Computed values

Formula & System & Functional & Remark & Result \\
\hline
single gas-phase pair of neutral Ge and Xe atoms & pair energy minus the sum of the isolated-atom energies, lowest state found & scalar-relativistic Hartree-Fock & not checked against measurements & interaction energy (0.3 Å apart) 10226.1 eV; interaction energy (0.35 Å apart) 6933.3 eV; interaction energy (0.4 Å apart) 4869.2 eV; interaction energy (0.45 Å apart) 3425.1 eV; interaction energy (0.5 Å apart) 2478.5 eV; interaction energy (0.6 Å apart) 1404.0 eV \\
single gas-phase pair of neutral Ar and W atoms & pair energy minus the sum of the isolated-atom energies, lowest state found & scalar-relativistic MP2 & not checked against measurements & interaction energy (0.9 Å apart) 220.3 eV \\
free pair of neutral ruthenium atoms & pair energy minus the sum of the isolated-atom energies, lowest state found & scalar-relativistic r2SCAN & not checked against measurements & interaction energy (0.3 Å apart) 11343.1 eV; interaction energy (0.35 Å apart) 7795.0 eV; interaction energy (0.4 Å apart) 5392.0 eV; interaction energy (0.45 Å apart) 3806.9 eV; interaction energy (0.5 Å apart) 2780.7 eV; interaction energy (0.6 Å apart) 1582.8 eV \\
single gas-phase pair of neutral Ba and Hf atoms & pair energy minus the sum of the isolated-atom energies, lowest state found & scalar-relativistic PBE0 & not checked against measurements; lacks spin-orbit coupling, which matters here & interaction energy (1.8 Å apart) 12.20 eV; interaction energy (2 Å apart) 4.994 eV; interaction energy (2.2 Å apart) 1.537 eV; interaction energy (2.4 Å apart) 0.122 eV; interaction energy (2.6 Å apart) -0.558 eV \\